DFT results

LAK with a full core hole on r²SCAN geometries gives an O atom (neighbours Ga at 1.85 Å (which has 4 O), In at 2.15 Å (6 O), In at 2.37 Å (4 O), In at 2.44 Å (4 O); 3.06 Å from the defect) at an O vacancy (charge 0; the missing O was bonded to 2 In and 1 Zn; nearest metals In at 1.7 Å, In at 2.0 Å, Zn at 2.6 Å, Ga at 3.4 Å and Ga at 3.7 Å) in amorphous InGaZnO4 (a-InGaZnO4) (remark: such values missed their lab check; a learned potential made the glass) an oxygen K-edge absorption threshold shift ΔE relative to the same atom in the absence of the defect of -0.68 eV and a centre-of-gravity shift of the O K-edge absorption spectrum with respect to the same atom in the defect-free cell of 0.01 eV.